Relaxed structures from a DFT study of CH2CH2OH adsorbed on Ir(111) precovered with 7.8 Cl per nm²

They can include metastable forms and reference structures, such as a clean host or a free molecule. Learned potentials proposed many of the starting structures, and made any amorphous part.

A slab (C2Cl8H5Ir96O), relaxed in rev-vdW-DF2 with the first 64 atoms held:
112
Lattice="10.9144 0 0 -5.4572 9.4522 0 0 0 27.5" pbc="T T F"
Ir 1.364 0.788 6
Ir 4.093 0.788 6
Ir 6.822 0.788 6
Ir 9.55 0.788 6
Ir 0 3.151 6
Ir 2.729 3.151 6
Ir 5.457 3.151 6
Ir 8.186 3.151 6
Ir -1.364 5.514 6
Ir 1.364 5.514 6
Ir 4.093 5.514 6
Ir 6.822 5.514 6
Ir -2.729 7.877 6
Ir 0 7.877 6
Ir 2.729 7.877 6
Ir 5.457 7.877 6
Ir 0 0 8.228
Ir 2.729 0 8.228
Ir 5.457 0 8.228
Ir 8.186 0 8.228
Ir -1.364 2.363 8.228
Ir 1.364 2.363 8.228
Ir 4.093 2.363 8.228
Ir 6.822 2.363 8.228
Ir -2.729 4.726 8.228
Ir 0 4.726 8.228
Ir 2.729 4.726 8.228
Ir 5.457 4.726 8.228
Ir -4.093 7.089 8.228
Ir -1.364 7.089 8.228
Ir 1.364 7.089 8.228
Ir 4.093 7.089 8.228
Ir 0 1.575 10.456
Ir 2.729 1.575 10.456
Ir 5.457 1.575 10.456
Ir 8.186 1.575 10.456
Ir -1.364 3.938 10.456
Ir 1.364 3.938 10.456
Ir 4.093 3.938 10.456
Ir 6.822 3.938 10.456
Ir -2.729 6.301 10.456
Ir 0 6.301 10.456
Ir 2.729 6.301 10.456
Ir 5.457 6.301 10.456
Ir -4.093 8.665 10.456
Ir -1.364 8.665 10.456
Ir 1.364 8.665 10.456
Ir 4.093 8.665 10.456
Ir 1.364 0.788 12.684
Ir 4.093 0.788 12.684
Ir 6.822 0.788 12.684
Ir 9.55 0.788 12.684
Ir 0 3.151 12.684
Ir 2.729 3.151 12.684
Ir 5.457 3.151 12.684
Ir 8.186 3.151 12.684
Ir -1.364 5.514 12.684
Ir 1.364 5.514 12.684
Ir 4.093 5.514 12.684
Ir 6.822 5.514 12.684
Ir -2.729 7.877 12.684
Ir 0 7.877 12.684
Ir 2.729 7.877 12.684
Ir 5.457 7.877 12.684
Ir 0.005 0.003 14.94
Ir 1.365 2.341 14.911
Ir 4.104 2.363 14.939
Ir 6.832 2.374 14.898
Ir 9.552 2.355 14.945
Ir -2.717 4.724 14.945
Ir -0.006 4.728 14.907
Ir 2.729 4.718 14.862
Ir 5.47 4.723 14.912
Ir -4.08 7.095 14.863
Ir -1.351 7.089 14.95
Ir 1.381 7.096 14.94
Ir 4.105 7.091 14.91
Ir -0.01 9.443 14.894
Ir 2.748 9.447 14.889
Ir 2.734 0.009 14.954
Ir 1.361 3.925 17.016
Ir 5.501 6.317 17.027
Ir 2.729 1.603 17.145
Ir 5.448 1.591 17.052
Ir 8.205 1.581 17.061
Ir -1.339 3.936 17.122
Ir 4.087 3.94 17.063
Ir -2.715 6.301 17.077
Ir 0.04 6.294 17.135
Ir 2.736 6.273 17.066
Ir 1.38 8.643 17.055
Ir 4.097 8.646 17.137
Ir -4.092 8.674 17.082
Ir -0.009 1.589 17.173
Ir 6.825 3.937 17.152
Ir -1.358 8.666 17.168
Cl 6.819 0.783 18.944
Cl -4.054 7.109 18.997
Cl 3.536 5.16 19.077
C -0.245 1.714 19.276
O -1.232 3.895 19.267
Cl 2.943 1.944 19.428
Cl 3.926 8.361 19.449
H 9.692 1.295 19.539
Cl 6.692 3.929 19.468
H -1.022 4.84 19.522
Cl 0.384 6.283 19.468
Cl -1.378 8.672 19.461
H 0.82 3.589 19.59
H 0.533 1.069 19.704
C -0.141 3.096 19.823
H -0.282 3.112 20.921

A slab (C2Cl8H5Ir96O), relaxed in rev-vdW-DF2 with the first 64 atoms held:
112
Lattice="10.9144 0 0 -5.4572 9.4522 0 0 0 27.5" pbc="T T F"
Ir 1.364 0.788 6
Ir 4.093 0.788 6
Ir 6.822 0.788 6
Ir 9.55 0.788 6
Ir 0 3.151 6
Ir 2.729 3.151 6
Ir 5.457 3.151 6
Ir 8.186 3.151 6
Ir -1.364 5.514 6
Ir 1.364 5.514 6
Ir 4.093 5.514 6
Ir 6.822 5.514 6
Ir -2.729 7.877 6
Ir 0 7.877 6
Ir 2.729 7.877 6
Ir 5.457 7.877 6
Ir 0 0 8.228
Ir 2.729 0 8.228
Ir 5.457 0 8.228
Ir 8.186 0 8.228
Ir -1.364 2.363 8.228
Ir 1.364 2.363 8.228
Ir 4.093 2.363 8.228
Ir 6.822 2.363 8.228
Ir -2.729 4.726 8.228
Ir 0 4.726 8.228
Ir 2.729 4.726 8.228
Ir 5.457 4.726 8.228
Ir -4.093 7.089 8.228
Ir -1.364 7.089 8.228
Ir 1.364 7.089 8.228
Ir 4.093 7.089 8.228
Ir 0 1.575 10.456
Ir 2.729 1.575 10.456
Ir 5.457 1.575 10.456
Ir 8.186 1.575 10.456
Ir -1.364 3.938 10.456
Ir 1.364 3.938 10.456
Ir 4.093 3.938 10.456
Ir 6.822 3.938 10.456
Ir -2.729 6.301 10.456
Ir 0 6.301 10.456
Ir 2.729 6.301 10.456
Ir 5.457 6.301 10.456
Ir -4.093 8.665 10.456
Ir -1.364 8.665 10.456
Ir 1.364 8.665 10.456
Ir 4.093 8.665 10.456
Ir 1.364 0.788 12.684
Ir 4.093 0.788 12.684
Ir 6.822 0.788 12.684
Ir 9.55 0.788 12.684
Ir 0 3.151 12.684
Ir 2.729 3.151 12.684
Ir 5.457 3.151 12.684
Ir 8.186 3.151 12.684
Ir -1.364 5.514 12.684
Ir 1.364 5.514 12.684
Ir 4.093 5.514 12.684
Ir 6.822 5.514 12.684
Ir -2.729 7.877 12.684
Ir 0 7.877 12.684
Ir 2.729 7.877 12.684
Ir 5.457 7.877 12.684
Ir 4.098 2.346 14.935
Ir 9.554 2.347 14.939
Ir 1.37 2.364 14.862
Ir 6.827 2.376 14.891
Ir -0.007 4.73 14.916
Ir 2.738 4.735 14.909
Ir 5.454 4.715 14.949
Ir -4.082 7.076 14.866
Ir -1.353 7.077 14.945
Ir 1.364 7.093 14.94
Ir 4.091 7.084 14.947
Ir -2.717 9.435 14.913
Ir -0.005 9.435 14.892
Ir 2.74 9.44 14.894
Ir 5.463 9.44 14.911
Ir -2.718 4.715 14.952
Ir 1.371 3.938 17.02
Ir -4.077 8.612 17.031
Ir 0.028 1.578 17.063
Ir 2.732 1.572 17.063
Ir 5.437 1.576 17.051
Ir 8.213 1.575 17.051
Ir -1.337 3.909 17.14
Ir 4.073 3.914 17.13
Ir -2.704 6.285 17.083
Ir 2.736 6.301 17.116
Ir 5.464 6.294 17.075
Ir 1.365 8.642 17.059
Ir 4.109 8.673 17.137
Ir 6.816 3.936 17.164
Ir 0.032 6.272 17.186
Ir -1.347 8.65 17.162
Cl 6.809 0.844 18.939
Cl 6.83 7.048 19
Cl 1.407 1.356 19.067
O 2.719 6.36 19.233
C 0.299 6.069 19.289
Cl -1.237 3.336 19.392
Cl 3.726 3.683 19.469
Cl 6.769 3.965 19.461
H 0.386 4.997 19.502
H 3 5.442 19.542
Cl -1.417 8.827 19.487
Cl 4.19 8.873 19.452
H -0.635 6.432 19.742
H 1.444 7.863 19.797
C 1.482 6.772 19.885
H 1.599 6.514 20.953

A slab (C2Cl8H5Ir96O), relaxed in rev-vdW-DF2 with the first 64 atoms held:
112
Lattice="10.9144 0 0 -5.4572 9.4522 0 0 0 27.5" pbc="T T F"
Ir 1.364 0.788 6
Ir 4.093 0.788 6
Ir 6.822 0.788 6
Ir 9.55 0.788 6
Ir 0 3.151 6
Ir 2.729 3.151 6
Ir 5.457 3.151 6
Ir 8.186 3.151 6
Ir -1.364 5.514 6
Ir 1.364 5.514 6
Ir 4.093 5.514 6
Ir 6.822 5.514 6
Ir -2.729 7.877 6
Ir 0 7.877 6
Ir 2.729 7.877 6
Ir 5.457 7.877 6
Ir 0 0 8.228
Ir 2.729 0 8.228
Ir 5.457 0 8.228
Ir 8.186 0 8.228
Ir -1.364 2.363 8.228
Ir 1.364 2.363 8.228
Ir 4.093 2.363 8.228
Ir 6.822 2.363 8.228
Ir -2.729 4.726 8.228
Ir 0 4.726 8.228
Ir 2.729 4.726 8.228
Ir 5.457 4.726 8.228
Ir -4.093 7.089 8.228
Ir -1.364 7.089 8.228
Ir 1.364 7.089 8.228
Ir 4.093 7.089 8.228
Ir 0 1.575 10.456
Ir 2.729 1.575 10.456
Ir 5.457 1.575 10.456
Ir 8.186 1.575 10.456
Ir -1.364 3.938 10.456
Ir 1.364 3.938 10.456
Ir 4.093 3.938 10.456
Ir 6.822 3.938 10.456
Ir -2.729 6.301 10.456
Ir 0 6.301 10.456
Ir 2.729 6.301 10.456
Ir 5.457 6.301 10.456
Ir -4.093 8.665 10.456
Ir -1.364 8.665 10.456
Ir 1.364 8.665 10.456
Ir 4.093 8.665 10.456
Ir 1.364 0.788 12.684
Ir 4.093 0.788 12.684
Ir 6.822 0.788 12.684
Ir 9.55 0.788 12.684
Ir 0 3.151 12.684
Ir 2.729 3.151 12.684
Ir 5.457 3.151 12.684
Ir 8.186 3.151 12.684
Ir -1.364 5.514 12.684
Ir 1.364 5.514 12.684
Ir 4.093 5.514 12.684
Ir 6.822 5.514 12.684
Ir -2.729 7.877 12.684
Ir 0 7.877 12.684
Ir 2.729 7.877 12.684
Ir 5.457 7.877 12.684
Ir 4.097 2.345 14.935
Ir 9.554 2.347 14.939
Ir 1.369 2.364 14.862
Ir 6.827 2.375 14.891
Ir -0.007 4.73 14.916
Ir 2.738 4.735 14.909
Ir 5.453 4.715 14.949
Ir -4.083 7.076 14.866
Ir -1.353 7.077 14.946
Ir 1.364 7.093 14.94
Ir 4.091 7.084 14.946
Ir -2.717 9.435 14.913
Ir -0.005 9.435 14.892
Ir 2.74 9.44 14.894
Ir 5.463 9.44 14.911
Ir -2.718 4.714 14.952
Ir 1.371 3.937 17.02
Ir -4.078 8.612 17.031
Ir 0.027 1.577 17.063
Ir 2.732 1.572 17.063
Ir 5.437 1.576 17.051
Ir 8.212 1.575 17.051
Ir -1.337 3.908 17.14
Ir 4.072 3.913 17.13
Ir -2.705 6.285 17.083
Ir 2.736 6.301 17.116
Ir 5.464 6.293 17.075
Ir 1.365 8.642 17.06
Ir 4.109 8.672 17.137
Ir 6.816 3.935 17.164
Ir 0.032 6.271 17.186
Ir -1.347 8.649 17.162
Cl 6.808 0.844 18.939
Cl 6.829 7.046 19
Cl 1.406 1.356 19.067
O 2.717 6.36 19.232
C 0.298 6.071 19.289
Cl -1.237 3.336 19.391
Cl 3.726 3.683 19.469
Cl 6.768 3.965 19.461
H 0.385 4.998 19.503
H 2.996 5.441 19.54
Cl -1.418 8.828 19.487
Cl 4.19 8.872 19.452
H -0.636 6.433 19.742
H 1.445 7.863 19.796
C 1.481 6.772 19.885
H 1.598 6.515 20.953

A slab (Cl8Ir96), relaxed in rev-vdW-DF2 with the first 64 atoms held:
104
Lattice="10.9144 0 0 -5.4572 9.4522 0 0 0 27.5" pbc="T T F"
Ir 1.364 0.788 6
Ir 4.093 0.788 6
Ir 6.822 0.788 6
Ir 9.55 0.788 6
Ir 0 3.151 6
Ir 2.729 3.151 6
Ir 5.457 3.151 6
Ir 8.186 3.151 6
Ir -1.364 5.514 6
Ir 1.364 5.514 6
Ir 4.093 5.514 6
Ir 6.822 5.514 6
Ir -2.729 7.877 6
Ir 0 7.877 6
Ir 2.729 7.877 6
Ir 5.457 7.877 6
Ir 0 0 8.228
Ir 2.729 0 8.228
Ir 5.457 0 8.228
Ir 8.186 0 8.228
Ir -1.364 2.363 8.228
Ir 1.364 2.363 8.228
Ir 4.093 2.363 8.228
Ir 6.822 2.363 8.228
Ir -2.729 4.726 8.228
Ir 0 4.726 8.228
Ir 2.729 4.726 8.228
Ir 5.457 4.726 8.228
Ir -4.093 7.089 8.228
Ir -1.364 7.089 8.228
Ir 1.364 7.089 8.228
Ir 4.093 7.089 8.228
Ir 0 1.575 10.456
Ir 2.729 1.575 10.456
Ir 5.457 1.575 10.456
Ir 8.186 1.575 10.456
Ir -1.364 3.938 10.456
Ir 1.364 3.938 10.456
Ir 4.093 3.938 10.456
Ir 6.822 3.938 10.456
Ir -2.729 6.301 10.456
Ir 0 6.301 10.456
Ir 2.729 6.301 10.456
Ir 5.457 6.301 10.456
Ir -4.093 8.665 10.456
Ir -1.364 8.665 10.456
Ir 1.364 8.665 10.456
Ir 4.093 8.665 10.456
Ir 1.364 0.788 12.684
Ir 4.093 0.788 12.684
Ir 6.822 0.788 12.684
Ir 9.55 0.788 12.684
Ir 0 3.151 12.684
Ir 2.729 3.151 12.684
Ir 5.457 3.151 12.684
Ir 8.186 3.151 12.684
Ir -1.364 5.514 12.684
Ir 1.364 5.514 12.684
Ir 4.093 5.514 12.684
Ir 6.822 5.514 12.684
Ir -2.729 7.877 12.684
Ir 0 7.877 12.684
Ir 2.729 7.877 12.684
Ir 5.457 7.877 12.684
Ir 1.368 2.356 14.87
Ir 6.826 2.37 14.904
Ir 0 4.725 14.865
Ir 2.735 4.725 14.87
Ir 5.462 4.718 14.926
Ir 8.188 4.718 14.925
Ir -4.089 7.085 14.852
Ir -1.357 7.09 14.925
Ir 4.092 7.09 14.928
Ir -0.005 9.443 14.904
Ir 2.74 9.445 14.899
Ir -2.72 9.451 14.926
Ir 5.455 9.451 14.928
Ir 4.103 2.357 14.962
Ir 9.55 2.357 14.969
Ir 1.369 7.091 14.969
Ir 1.372 3.933 17.006
Ir -2.74 6.306 17.042
Ir 5.482 6.306 17.046
Ir -4.086 8.639 17.045
Ir 0.017 1.589 17.111
Ir 2.727 1.59 17.105
Ir 5.436 1.586 17.078
Ir 8.22 1.586 17.084
Ir -1.334 3.931 17.106
Ir 4.078 3.93 17.106
Ir 0.02 6.277 17.105
Ir 2.724 6.278 17.111
Ir 1.371 8.627 17.085
Ir 4.098 8.66 17.145
Ir 6.83 3.929 17.159
Ir -1.354 8.659 17.159
Cl 6.824 0.784 18.947
Cl -4.083 7.081 18.983
Cl 1.375 1.659 19.143
Cl -0.6 5.07 19.141
Cl 3.346 5.068 19.142
Cl 6.83 3.926 19.478
Cl -1.352 8.663 19.478
Cl 4.098 8.663 19.466
